First-principles data

rSCAN run on DyBi₂O₄I (P4/mmm, no. 123) finished: net spin moment = 0.62 μ_B/atom
PBEsol run on PrNi₂Si₃ (P6/mmm, no. 191) finished: net spin moment = 0.36 μ_B/atom
r2SCAN run on Cd3MnTe4 (Pmm2), +1.5% biaxial strain in the (001) plane finished: net spin moment = 0.00 μ_B/atom
MS2 run on Re₂SSe₂Te (P3m1, no. 156) finished: net spin moment = 0.08 μ_B/atom